Simulation summary

1. Sr₂GeO₄ in P2₁/m: r2SCANh theoretical energy band gap 5.23 eV
2. KGa2F7 in Cmmm: HSE06+BSE exciton binding energy (lowest direct state) 1.171 eV, lowest bright exciton energy 5.378 eV, refractive index n at 589 nm with electron-hole interaction 1.567
3. Cu₂CdGeS₃Se in Cm: r²SCAN CBM effective mass 0.11 m0
4. In4Al2As3Sb3 in P3m1: GGA-PBEsol arithmetic mean of the Voigt and Reuss shear moduli 23.95 GPa, Hill-averaged Young's modulus 62.14 GPa, elastic modulus C11 84.91 GPa, elastic modulus C12 35.35 GPa, elastic modulus C13 30.04 GPa, elastic modulus C33 99.42 GPa